First-principles data

PBEsol ΔSCF on r²SCAN+rVV10 geometries run on amorphous SiO₂ bearing 4.1 OH groups per square nanometer, surface O atom (bonded to Si, and to Si of the adsorbate; 0.4 Å below the adsorbate-free surface's top heavy atom) beside the adsorbed product of the step O-SiH(NMe2)2* → O-SiH(NMeCH2)* + HNMe2 (earlier: SiH(NMe2)3 binds at O-H and loses NMe2 as HNMe2), adsorbed at a surface density of 0.69 × 10¹⁴ per cm² (remark: its lab check passed, but had no case like this; one small patch, and a learned potential made the glass; the surface is metastable, as it has a lower form; the product may have lower forms) finished: oxygen 1s ionisation energy referred to the adsorbate-free surface's vacuum level after calibration against a single measured line = 538.44 eV, O 1s binding energy shift relative to the substrate peak = 0.28 eV
HSE06 ΔSCF on r²SCAN+rVV10 geometries run on fluorinated monoclinic HfO₂(-111) with a surface F density of 18.3 × 10¹⁴ cm⁻², surface O atom (bonded to 3 Hf; 4.7 Å below the adsorbate-free surface's top heavy atom; one of 3 alike) beside intact adsorbed acetylacetone (enol), adsorbed at a surface density of 0.76 × 10¹⁴ per cm² (remark: its lab check passed, but had no case like this; the surface is metastable, as it has a lower form; a bond of the surface opens) finished: oxygen 1s ionisation energy referred to the adsorbate-free surface's vacuum level after calibration against a single measured line = 537.48 eV, O 1s binding energy shift relative to the substrate peak = -0.47 eV
r²SCAN ΔSCF on r²SCAN+rVV10 geometries run on amorphous Al₂O₃ bearing 7.2 OH groups per square nanometer, surface O atom (bonded to H and Al, and to Ti of the adsorbate; 0.7 Å below the adsorbate-free surface's top heavy atom) beside intact adsorbed TiI4, adsorbed at a surface density of 0.90 × 10¹⁴ per cm² (remark: its lab check passed, but had no case like this; one small patch, and a learned potential made the glass; the surface is metastable, as it has a lower form; partly dissociated, with a bond stretched by over 18%; a bond of the surface opens) finished: oxygen 1s ionisation energy referred to the adsorbate-free surface's vacuum level after calibration against a single measured line = 536.65 eV, O 1s binding energy shift relative to the substrate peak = 0.62 eV, initial-state term of ΔEB(O 1s) relative to the substrate line = 0.82 eV, final-state term of ΔEB(O 1s) relative to the substrate peak = -0.20 eV